First-principles data

Formula & Symmetry & System & Functional & Remark & Result \\
\hline
the aqueous cleavage of the Si-P bond of SiH2(OH)-PH2 (a cluster model of phosphorus-doped silicon) by acid hydrolysis with H3O⁺ & - & 3 further explicit waters, etchant at 1 mol/L, direct path with no adduct & ωB97M-V/C-PCM//B3LYP-D4 & this method missed its lab check; the change with temperature is unreliable; probably too high, as the hydronium must stay beside the bond & log10 k (Eyring, per bond, k in s⁻¹, 80 °C, 1 M etchant) 0.5; log10 k (Eyring, per bond, k in s⁻¹, 160 °C, 1 M etchant) 1.1 \\
BN & F-43m & C on B's site next to Si on B's site, charge +1, spin 1/2, about Cs symmetry, nucleus: N with 2 B at 1.49 Å and 1 Si at 1.63 Å, 2.07 Å from the atom with the most spin & r²SCAN on HSE06 geometries & this charge is never the stable one; in a test radical the isotropic part was over 25% off the all-electron value & isotropic part of the nitrogen-14 hyperfine tensor 69.0 MHz; ¹⁴N anisotropic hyperfine constant b (A∥ = a + 2b) 7.39 MHz \\
otherwise clean GaN(10-10), with one Mg atom in the nearest like top site that isn't bonded to the site & - & reaction CH3* + H* → CH4(g) (recombinative desorption) at two bonded surface atoms (Ga-CH3 and N-H), 1.32 nm² cell & transition-state theory on r²SCAN+rVV10 & this method missed its lab check on barriers & log10 of the rate constant in s⁻¹ at 700 °C 2.0; log10 of the rate constant in s⁻¹ at 900 °C 3.9; log10 of the rate constant in s⁻¹ at 1100 °C 5.3 \\
indium zinc oxide (amorphous, 1 In per 1 Zn) & - & Zn atom (bonded to 4 O; 3.05 Å from the defect) at an O vacancy (charge +2; the missing O was bonded to 1 In and 3 Zn; nearest metals In at 1.9 Å, Zn at 2.2 Å, Zn at 2.6 Å, Zn at 3.0 Å and Zn at 3.3 Å) & r²SCAN & such values missed their lab check; a learned potential made the glass; includes a lasting rearrangement of the glass & ⁶⁷Zn quadrupole coupling C_Q (eQV_zz/h) 50.7 MHz; quadrupole asymmetry parameter η 0.08 \\
gaseous GaMe(OEt) & - & name: ethoxo(methyl)gallium & binary-encounter-Bethe (BEB) theory on G0W0 levels//ωB97X-D3(BJ) & not checked against measurements & σ$_{ion}$ (total, electron impact, 50 eV) 13.5 Å²; σ$_{ion}$ (total, electron impact, 70 eV) 14.4 Å²; σ$_{ion}$ (total, electron impact, 100 eV) 14.1 Å²; σ$_{ion}$ (total, electron impact, 200 eV) 11.5 Å²; σ$_{ion}$ (total, electron impact, 500 eV) 7.02 Å²; σ$_{ion}$ (total, electron impact, 1000 eV) 4.37 Å² \\
clean m-ZrO$_{2}$($\bar{1}$11) & - & surface Zr atom (bonded to 6 O, and to Si of the adsorbate; 1.1 Å below the adsorbate-free surface's top heavy atom) beside the adsorbed product of the step SiCl3* → SiCl2* + Cl* (earlier: Si2Cl6 dissociates at its bond to SiCl3; SiCl3 = trichlorosilyl), at a coverage of 0.75/nm² & PBEsol ΔSCF on r²SCAN+rVV10 geometries & its lab check passed, but had no case like this; its calibration, in a metal, may not carry over; the product may have lower forms; less sure for a transition metal in a compound & binding energy E$_{b}$ of the zirconium 3d5/2 level with respect to the vacuum level of the surface without adsorbates (calibrated to one measured line) 186.01 eV \\
gallium zinc oxide (amorphous, 2 Ga per 1 Zn) & - & Ga atom (bonded to 4 O; 3.44 Å from the defect) at an O vacancy with one H 3.4 Å away (charge +1; as H on metal; the missing O was bonded to 2 Ga and 1 Zn; the metals nearest to the vacant site are Ga at 1.7 Å, Ga at 2.0 Å, Zn at 2.1 Å, Ga at 3.3 Å and Zn at 3.4 Å) & LAK on r²SCAN geometries & such values missed their lab check; a learned potential made the glass & nuclear quadrupole coupling constant C_Q of ⁷¹Ga 15.2 MHz \\
hydroxylated β-Ga$_{2}$O$_{3}$(010) at a terminal OH coverage of 5.8 nm⁻² and a bridging OH coverage of 5.8 nm⁻² & - & surface Ga atom (bonded to 5 O, and to Cl of the adsorbate; 1.8 Å below the adsorbate-free surface's top heavy atom) beside the adsorbed product of the step O-H* + AlCl3 → O-AlCl2* + HCl, at a coverage of 0.73/nm² & HSE06 ΔSCF on r²SCAN+rVV10 geometries & its lab check passed, but had no case like this; its calibration, in a metal, may not carry over; the product may have lower forms & binding energy E$_{b}$ of the gallium 2p3/2 level with respect to the vacuum level of the surface without adsorbates (calibrated to one measured line) 1122.73 eV \\
gaseous TeCl(NiPr2) & - & name: chloro(diisopropylamido)tellurium & binary-encounter-Bethe (BEB) theory on G0W0 levels//ωB97X-D3(BJ) & this method missed its lab check & maximum total ionisation cross section by electron impact 29.0 Å² \\
L1₂ Al$_{3}$Sc Σ11 (113)[1$\bar{1}$0] symmetric tilt grain boundary with Mn replacing Al & - & areal solute density 0.9 atoms/nm² & RPBE & not checked against measurements; the functionals disagree on the sign & most-stable-site segregation energy, bulk Al$_{3}$Sc same-site reference, negative when bound 0.04 eV \\
2H-WS2 (P63/mmc) with Cl on 1% of the S sites (3.7×10²⁰ cm⁻³) & - & bulk layered crystal, periodic array of neutral dopants, at the undoped r2SCAN+rVV10 lattice, site symmetry m, no spin-orbit coupling & TASK on r²SCAN+rVV10 geometries & not checked against measurements; another form is close in energy, and other methods may prefer it & theoretical mean energy of the majority-spin in-gap impurity band above the valence band maximum 0.81 eV; theoretical lower edge of the majority-spin in-gap impurity band relative to the VBM 0.79 eV; theoretical upper edge of the majority-spin impurity band in the gap, measured from the valence band maximum 0.83 eV; in-gap impurity band filling (majority spin) 100 %; projection of the spin-up (majority) in-gap impurity band onto the Cl atom 11 %; percentage of the dopant-induced majority-spin band in the gap residing on the atoms next to chlorine 60 % \\
rutile SnO2 & P42/mnm & N on O's site next to N on O's site, charge 0, spin 1, about C2h symmetry, nucleus: Sn with 6 O at 2.06 to 2.07 Å, 3.79 Å from the atom with the most spin, mean of 4 alike & HSE06 & the isotropic part lacks core polarization & A(¹¹⁹Sn) principal value (smallest in magnitude) 5.36 MHz; ¹¹⁹Sn HFC tensor principal value (second largest in magnitude) 6.86 MHz; principal ¹¹⁹Sn hyperfine coupling constant of largest magnitude 7.29 MHz \\
the reaction SiFI3* → SiFI2* + I* on Si-terminated Mo5Si3(110) & - & - & RPBE//rev-vdW-DF2 & not checked against measurements & reaction energy with each species adsorbed separately -1.36 eV \\
α-cristobalite SiO2(101) with 4.9 single silanols per nm² & - & reaction O-InMe2* + N2O → O-InMe(OMe)* + N2 (oxidant's insertion; following O-H* + InMe3 → O-InMe2* + CH4; the grafted In is bonded to one O and one OH of the surface), 1.63 nm² cell & transition-state theory on r²SCAN+rVV10 & not checked against measurements & log10 of the reaction rate per free site (s⁻¹) from the gas phase at 1 Torr and 100 °C -20.2; log10 of the reaction rate per free site (s⁻¹) from the gas phase at 1 Torr and 200 °C -15.3; log10 of the reaction rate per free site (s⁻¹) from the gas phase at 1 Torr and 300 °C -12.0; log10 of the reaction rate per free site (s⁻¹) from the gas phase at 1 Torr and 400 °C -9.8; log_10 k(100 °C) for barrier crossing by the adsorbed reactant (k in s⁻¹) -14.6; log_10 k(200 °C) for barrier crossing by the adsorbed reactant (k in s⁻¹) -9.0 \\
ligand-exchange pathway from TiH$_{2}$I$_{2}$ + AlH$_{3}$ to TiH$_{3}$I + AlH$_{2}$I in the gas phase & - & - & r²SCAN-D4//ωB97X-D3(BJ) & not checked against measurements & H(products) − H(reactants) at 298 K 52.1 kJ mol⁻¹ \\
4H-SiC(0001), with one H on each top Si atom, after adsorbing 12.2 H per nm² & - & removal of one surface atom as SiH3(g), 0.98 nm² cell & rev-vdW-DF2//r²SCAN+rVV10 & not checked against measurements; a rebuilt layer, which a real surface needn't reach; an upper bound; on the hexagonally stacked one of this polytype's two terraces & removal energy at the easiest site found, with any ligands taken from the surface 3.19 eV \\
bare Ta(110) surface & - & Si atom (in ClSi; bonded to Cl, and to 4 Ta of the surface) of reacted SiHCl3 (split into ClSi (on Ta), H (on Ta) and 2 × Cl (on Ta)), at a coverage of 0.81/nm² & RPBE ΔSCF on r²SCAN+rVV10 geometries & its lab check passed, but had no case like this; other products may be lower & Si 2p3/2 BE (vs. E$_{F}$, one-point calibration to experiment) 98.98 eV \\
indium zinc oxide (amorphous, 2 In per 1 Zn) & - & O atom (bonded to 1 In and 2 Zn; 3.69 Å from the defect) at an O vacancy (charge +2; the missing O was bonded to 3 In; nearest metals In at 2.3 Å, In at 2.7 Å, In at 2.8 Å, Zn at 2.9 Å and Zn at 3.0 Å) & r²SCAN & such values missed their lab check; a learned potential made the glass; includes a lasting rearrangement of the glass & electric quadrupole coupling constant C_Q of the O-17 nucleus -2.35 MHz; quadrupole asymmetry parameter η 0.37 \\
palladium silicide (Pd$_{2}$Si) & P$\bar{6}$2m & unsupported Ø 0.87 nm nanowire with [2$\bar{1}$$\bar{1}$0] axial orientation, made, 27 atoms per unit cell, composition Pd$_{18}$Si$_{9}$ & r²SCAN & partly reconstructed from the ideal cut & mean bond-length relaxation (d$_{relaxed}$ − d$_{ideal}$)/d$_{ideal}$ from the ideal cut -1.5 %; maximum wire width measured from nucleus to nucleus 7.1 Å \\
amorphous AlOF & - & ligand transfer F* + AlCl(CH3)2 → Cl* + AlF(CH3)2, which hands Cl to a top Al atom (originally bonded to 4 F and 2 O), 1.39 nm² cell & ωB97M-V//r²SCAN+rVV10 & r2SCAN+rVV10 missed its lab check on barriers; a higher saddle may lie on the way; a lower path may exist; a more strongly bound state lies off this path; one site of one small amorphous model; the barrier may be largely the molecule's release from another site; the starting site has a lower form & effective activation energy E$_{a}$,eff (largest uphill climb from any state to a later one, desorption included) 2.17 eV \\
Zn at the Σ3 symmetric tilt GB (coherent twin, plane (112), axis [1$\bar{1}$0]) in bcc W & - & solute in place of W, solute density per area 1.36 nm⁻² & LAK + Landauer transport & the same calculation in r2SCAN missed its lab check on pure metals' clean boundaries; the functionals differ widely on the added resistance; may not be converged & additional specific resistance due to the solute 0.28 fΩ m²; resistance-area product 1.39 fΩ m²; mean probability of electron backscattering at the interface 50.4 %; G/A (Landauer) 0.3629 ×10¹⁵ S/m² \\
Si,Ti co-doped antipolar orthorhombic Pbca ZrO$_{2}$ with 6.25% Si and 6.25% Ti on the cation sites & - & unstressed, disorder represented by a single Zr$_{28}$Si$_{2}$Ti$_{2}$O$_{64}$ quasirandom cell & r²SCAN+rVV10 & not checked against measurements; the monoclinic phase is strongly distorted & energy relative to the monoclinic phase 64.2 meV per formula unit \\
freestanding HfO$_{2}$ membrane with (100) faces and 6 cation layers, derived from the polar oIII polymorph (Pca2_1) & - & polar c direction, nothing adsorbed, each 51 Å² 1×2 cell with 1 O vacancy and 2 Sm in place of Hf, Sm in the top cation plane & PBEsol on r²SCAN+rVV10 geometries & not checked against measurements; the doped film is only metastable & E$_{sol}$, Sm from bixbyite Sm$_{2}$O$_{3}$, monoclinic HfO$_{2}$ given off -0.075 eV per Sm; doping-induced change in the vacuum level difference (dopant-side surface minus opposite surface) -1.39 eV \\
wurtzite zinc oxide & P6$_{3}$mc & F$_\text{O}$–Ag$_\text{Zn}$ center, charge +1, spin 1/2, about Cs symmetry, nucleus: O with 3 Zn at 1.98 to 1.99 Å and 1 Ag at 2.14 Å, 2.14 Å from the atom with the most spin & HSE06 & - & smallest-magnitude principal value of the ¹⁷O hyperfine tensor -15.5 MHz; ¹⁷O HFC principal value A$_{ii}$ (second largest in magnitude) -15.6 MHz; largest-magnitude principal value of the ¹⁷O hyperfine tensor -133 MHz; core-polarization contribution to the ¹⁷O isotropic hyperfine coupling constant 33.6 MHz \\
indium gallium oxide (amorphous, 1 In per 5 Ga) & - & O atom (bonded to 1 In and 2 Ga; 2.75 Å from the defect) at interstitial H (charge +1; as a hydroxyl; nearest metals Ga at 2.2 Å, Ga at 2.5 Å, In at 2.6 Å, Ga at 2.8 Å and Ga at 3.0 Å) & r²SCAN & not checked against measurements; a learned potential made the glass; without the cell's charged background, about 0.2 eV higher per unit of positive charge; with the core hole its sign may differ & O 1s binding energy shift in the initial-state approximation, relative to the O mean in the pristine film 0.00 eV; initial-state O 1s core-level shift (CLS) from the same atom's binding energy in the pristine structure 0.08 eV \\
amorphous In-Ga-Zn oxide (In:Ga:Zn = 2:1:3) & - & O atom (bonded to 4 In; 3.74 Å from the defect) at interstitial H (charge +1; as a hydroxyl; nearest metals In at 2.5 Å, Zn at 2.6 Å, In at 2.6 Å, Zn at 2.7 Å and Zn at 2.8 Å) & r²SCAN & not checked against measurements; a learned potential made the glass; without the cell's charged background, about 0.2 eV higher per unit of positive charge; with the core hole its sign may differ & O 1s binding energy shift in the initial-state approximation, relative to the O mean in the pristine film 0.29 eV; initial-state O 1s core-level shift (CLS) from the same atom's binding energy in the pristine structure 0.06 eV \\
short-circuited TiN(111)/Al$_{0.67}$Sc$_{0.33}$N(0001)/TiN(111) capacitor with a wurtzite film and Ti-terminated electrodes & - & 8 cation planes thick, ordered alloy with zigzag chains of the rarer cation, rock-salt TiN strained to fit the film, single domain, with 1/3 F added for each outermost cation at its top interface, polarized away from the top interface & RPBE on r²SCAN+rVV10 geometries & not checked against measurements; the electrode is strained by up to 5.6%; an interface reacted; a band edge is near the Fermi level in r2SCAN+rVV10, so carriers may spill into the film & internal electric field along the film normal (positive along the polarization) 8.3 MV/cm \\
non-polar Pbcn phase of HfO$_{2}$ with 6.25% of the cations replaced by Nd and 1.56% of the O sites vacant for charge compensation & - & coherent with the (001) plane of the polar phase at -2% biaxial strain, in its own most stable orientation, one SQS supercell (Hf$_{30}$Nd$_{2}$O$_{63}$) & HSE06 on r²SCAN+rVV10 geometries & not checked against measurements & total energy difference with respect to the Pca2_1 ferroelectric film -16.2 meV per formula unit \\
ZB gallium arsenide & - & V$_\text{Ga}$–Si$_\text{Ga}$ center, charge -1, spin 1/2, about C1 symmetry, nucleus: As with 3 Ga at 2.45 Å, with the most spin & r²SCAN on HSE06 geometries & - & net unpaired spin inside the atomic Voronoi polyhedron 0.386 electrons \\
HfSSe (Se-Hf-S from the top) on SnS$_{2}$ in the AbC BcA stacking & - & site order bottom to top, uppercase = anion, coherently strained layers & r²SCAN+rVV10 & not checked against measurements & total energy relative to the AbC AbC-stacked bilayer 12.16 meV per unit cell; interlayer distance between facing atomic planes 3.126 Å; electrostatic potential step Δφ across the slab (vacuum above minus below) 11.9 mV; interlayer shear mode frequency in the rigid-layer approximation 13.3 1/cm; out-of-plane rigid-layer mode frequency 30.2 1/cm; electron transfer from the bottom layer to the top layer -1.69 ×10¹² cm⁻² \\
rhombohedral bismuth selenide & R$\bar{3}$m & point defect Ca$_\text{Bi}$ & r²SCAN+rVV10 with HSE06 band edges + a hydrogenic model with r²SCAN's band mass & spin-orbit coupling matters here, and is left out; this method missed its lab check & acceptor ionization energy (-/0) 0.00 eV; (-/0) charge transition level below the CBM 0.81 eV \\
P in place of Al at the RuAl(110) / TiN(111) (N-terminated) coincidence interface & - & 1.64 nm² of interface per solute atom, surface cell ratio 13:21, relative rotation 11.3°, residual TiN strain 1.7% / -1.2% & RPBE & not checked against measurements; an idealized interface, with no sites tried inside the TiN & E$_{seg}$,min (from a substitutional site in bulk RuAl, negative if bound) 0.02 eV \\